HfSiO4 with an amorphous structure, reaction Si-O + NH3 → Si-NH2 + H-O of one molecule with one Si-O bond, one typical site, d(Si–O) = 1.59 Å, ∠Si–O–Hf = 157°, attacked Si coordination 4 O, leaving O coordination 1 Si + 1 Hf
functional: PBE0-D3(BJ) on r2SCAN+rVV10 geometries
remark: barely checked against measurements; a learned potential made the glass; other bonds change too; probably about 0.2 eV too low, to judge by coupled cluster on molecules; the search is unsure in glasses with a metal; includes the molecule's move from another atom, where it may react more easily; the attacked bond doesn't fully break; a higher saddle may lie on the way
E_act with respect to the molecule's most favorable state next to the bond: 3.31 eV

reaction Rh(C2H4)2(acac)* → Rh(CH3C(O)CHC(CH2)O)(C2H4)2* + H* on Rh(211) precovered with 7.3 CO per nm², 1.78 nm² cell, acac: acetylacetonate
functional: RPBE//rev-vdW-DF2
apparent activation barrier, referenced to the gas-phase reactant: 3.23 eV

aqueous deprotonation with ligand loss [Ba(C2H4NO2)(H2O)8]⁺ → [Ba(C2H4NO2)(OH)(H2O)6] + H2O + H⁺, ligand, in any protonation state: glycinate
functional: PBE0-D3(BJ)/SMD//B3LYP-D4 with 12 explicit outer waters
remark: the same calculation in ωB97M-V/SMD missed its lab check; the method's mean absolute error on like measurements is 2.2 log units
pKa (25 °C): 13.1

hcp Ru (20-21)[1-210] symmetric tilt grain boundary containing F, Γ = 1/0.72 atoms/nm²
functional: DFT-PBEsol
remark: only its sign in r2SCAN was checked against measurements
effect of solute on work of separation, per solute atom, Rice-Wang (positive = cohesion-enhancing, negative = embrittling), ground-state solute site on either fracture surface: -3.93 eV

reaction Ni(tmeda)Cl2* → NiCl2* + tmeda* on Ni/Si-terminated NiSi(111) precovered with 5.2 Cl per nm², 1.54 nm² cell, tmeda: tetramethylethylenediamine
functional: r2SCAN+rVV10//rev-vdW-DF2
remark: the same calculation in rev-vdW-DF2 missed its lab check on clean surfaces' barriers; the layer rearranges into a higher form than its reference, and a lower one may exist; the search may have missed a lower arrangement of the layer; the path may rise further; any barrier to entering the layer is left out; only an estimate, as no saddle converged; may be bound too weakly, as this method favours another spin; the top lies below the separated reactants or products
apparent activation barrier, referenced to the gas-phase reactant: -0.95 eV

β-ZrF4(100) with one added ZrF4 unit, added Zr atom (originally bonded to 6 F) carrying 4 OiPr (the surface has 4 F fewer), 1.54 nm² surface cell
functional: r2SCAN+rVV10
remark: a state may be metastable
Bader net atomic charge (NAC) of Zr: 2.67 e
Q_Bader(ligands, total): -2.32 e
outward displacement Δz of the zirconium atom: 0.66 angstrom
shortest zirconium–surface bond length: 2.18 angstrom
no. of Zr-surface bonds left: 2

hydroxylated alpha-Al2O3(1-102), 4.1 terminal OH nm⁻² and 4.1 bridging OH nm⁻², ordered monolayer of the aminosilane C10H17NSi (O-H* + R-SiMe2(NMe2) → O-SiMe2R* + HNMe2, R = phenyl)
functional: BEEF-vdW on rev-vdW-DF2 geometries
remark: this kind of calculation missed its lab check
packing density with the lower energy per molecule (2.05 vs. 2.74): 2.05 molecules/nm²

aqueous [Cu(C3H4N2)3(H2O)2]²⁺, square pyramidal, doublet, ligand bound by 3 ring N, protonated at ring N ×3; ligand, in any protonation state: imidazole
functional: ωB97M-V/SMD//B3LYP-D4 with no outer waters
highest occupied MO energy: -9.268 eV
LUMO eigenvalue (state may have diffuse character): -0.486 eV
implicit solvation energy: -670.9 kJ mol⁻¹
μ about the COM: 2.04 D

H-capped diamond(111), each top C atom bonded to exactly one H, ordered monolayer of the alkene C12H7F17 (C-H* + R-CH=CH2 → C-CH2CH2R*, R = 1H,1H,2H,2H-perfluorodecyl), coverage 3.65 molecules nm⁻², 2 per surface cell
functional: BEEF-vdW on rev-vdW-DF2 geometries
remark: not checked against measurements
energy of reaction per attached molecule starting from the unfunctionalised substrate and the gas (negative if downhill): -0.71 eV

HfO2/SiO2 on Si0.75Ge0.25(001) strained to Si, O atom (bonded to 2 Si at 1.61 to 1.62 Å with an angle of 152°; 3.0 Å from the defect's centre; 2.4 Å into the amorphous SiO2 from the Si0.75Ge0.25/SiO2 interface at the channel's upper face) at a Si dangling bond (backed by one Ge, one O and one Si) with added S (charge -1; 0.2 Å into the Si0.75Ge0.25 from the Si0.75Ge0.25/SiO2 interface at the channel's upper face) in a stack
functional: DFT-HSE06
remark: one small model of the interface; the alloy is an ordered stand-in
IAO partial charge on O in the ground state: -0.92 e

Ni2Al3 [P-3m1, no. 164], Ca diffusion via vacancies, on the Ni sublattice, in a pair with one Ni vacancy
functional: PBEsol on r2SCAN geometries
remark: the same calculation in r2SCAN missed its lab check; an upper bound
activation energy of diffusion at a fixed vacancy concentration: 0.85 eV

reaction Al(N(CH3)2)Cl2* → AlCl2* + N(CH3)2* on Al/Cu-terminated θ-CuAl2(101)
functional: RPBE//rev-vdW-DF2
remark: this method puts whole depositions too far uphill
reaction energy relative to isolated adsorbed species, without coadsorbate interactions: 0.35 eV

Ir [Fm-3m], step along [001] on the (110) surface, unreconstructed, one layer high, from the vicinal (650) surface with terraces 14.9 Å wide
functional: RPBE on rescaled PBEsol geometries
remark: the same calculation in r2SCAN+rVV10 missed its lab check; not converged with the slab's thickness or the k-mesh
energy to form one repeat length of step edge: 250 meV
formation energy per unit length of step edge: 64.3 meV/Å

amorphous indium gallium oxide with an atomic In:Ga ratio of 1:5, Ga atom (with a share of the trapped electrons; neighbours O at 1.87 and 1.92 Å; H at 1.69 Å; nearest metal Ga at 2.47 Å; 1.69 Å from the defect) at an O vacancy with one H 2.8 Å away (charge -1; as H on metal; the missing O was bonded to 3 Ga; the metals nearest to the vacant site are Ga at 1.5 Å, Ga at 1.7 Å, Ga at 2.2 Å, Ga at 3.2 Å and Ga at 3.3 Å)
functional: LAK on r2SCAN geometries
remark: such values missed their lab check; a learned potential made the glass; metals trap two of the electrons, and in HSE06 such forms are almost never as stable as charge +1
C_Q(⁷¹Ga): -22.1 MHz
asymmetry η_Q of the quadrupole coupling tensor: 0.72

RuAl [Pm-3m, no. 221], antisite disorder, long-range order parameter S = 0.51 (S = 1 fully ordered, S = 0 fully random), ferromagnetic starting moments
functional: DFT-PBEsol
remark: relaxed without spin
typical nearest-neighbour Al–Al separation: 2.64 angstrom
typical shortest Al–Ru distance for each Al atom: 2.51 angstrom
typical nearest-neighbour Ru–Ru separation: 2.62 angstrom

initially bare 4H-SiC(11-20), after adsorbing 3.7 HCl per nm², removal of one surface atom as SiCl(g), 1.07 nm² cell
functional: r2SCAN+rVV10
remark: not checked against measurements; an upper bound
removal energy at the easiest site found, with any ligands taken from the surface: 9.26 eV